At the PBEsol level, S diffusion along the coherent interface of Ir(111) with Ru(0001) (commensurate 1:1 supercell, rotated 0°, with Ru strained 0.5%/0.5%) (remark: the same calculation in r2SCAN missed its lab check; an idealized interface) shows a segregation energy, E_seg, with respect to the most stable bulk site in Ir (negative for attraction) of -0.25 eV. According to PBEsol, F diffusion along the coincidence interface of Ir(111) with Ta-terminated WC-type TaN(0001) (matched at 16:13 surface cells, rotated by 13.9°, TaN strained by 2.7% and 2.7%) (remark: the same calculation in r2SCAN missed its lab check; an idealized interface; metastable, as the host can rebuild around the defect) has a segregation energy, E_seg, with respect to the most stable bulk site in Ir (negative for attraction) of -4.11 eV. At the PBEsol level, carbon at a Σ3 (112)[1-10] symmetrical tilt grain boundary in face-centered cubic iridium (areal solute density 1.38 atoms/nm²) (remark: the same calculation in r2SCAN missed its lab check) shows an E_seg at the most stable site (reference: most stable site in bulk Ir, negative = bound) of -1.12 eV. At the RPBE level, Cu diffusion along the coincidence interface of Ir(111) with N-terminated TiN(111) (matched at 16:13 surface cells, rotated by 13.9°, TiN strained by 0.8% and 0.8%) (remark: the same calculation in r2SCAN missed its lab check; an idealized interface) shows a segregation energy, E_seg, with respect to the most stable bulk site in Ir (negative for attraction) of -0.76 eV.